NiCuAl in Cmcm, -2.4% biaxial strain in the (010) plane
functional: r2SCAN meta-GGA
N(E) within ~0.2 eV of E<sub>F</sub>: 0.291 states/eV per atom
strain energy: 14.71 meV/atom
direction-averaged in-plane stress σ<sub>ip</sub> (positive for tension): -8.878 GPa

orthorhombic Cr<sub>3</sub>W<sub>2</sub>Si in Amm2
functional: DFT (PBEsol)
N(E) within ~0.2 eV of E<sub>F</sub>: 0.693 states/eV per atom
G<sub>H</sub>: 107.6 GPa
Young's modulus (Voigt–Reuss–Hill average): 285.0 GPa
Poisson's ratio (Voigt–Reuss–Hill average): 0.325
longitudinal sound speed in the polycrystalline material: 5.904 km s⁻¹
polycrystalline transverse sound velocity: 3.007 km s⁻¹

trigonal WHfSi<sub>2</sub>C<sub>4</sub> in P3m1
functional: HISS
N(E) within ~0.2 eV of E<sub>F</sub>: 0.245 states/eV per atom

CrRu2Zn in Fm-3m, at 10 GPa
functional: HISS
N(E) within ~0.2 eV of E<sub>F</sub>: 0.229 states/eV per atom
mean Fermi speed: 3.209 10⁵ m/s